Calculated properties

According to r²SCAN+rVV10, PtS2Zn (P-4m2) has a magnetization M of 0.00 μB/atom.

According to PBEsol, MgNi2Pd9Te2 (P4mm) (remark: the magnetic order is undecided) has a magnetization M of 0.16 μB/atom.

At the r2SCAN level, Cu3MoO3 (Pmma) shows a magnetization M of 0.00 μB/atom.

According to r²SCAN+rVV10, PtS (P42/mmc) has a magnetization M of 0.00 μB/atom.